With MACE-MPA-0 (machine-learned potential), we obtain for Zr3Ca4O10 [I4/mmm] a ΔEf of -3.21 eV/atom.
Calculations on calcium metagermanate perovskite [Pnma] (-2.25% biaxial strain in the (100) plane) with HSE06 yield a calculated smallest direct gap of 4.431 eV.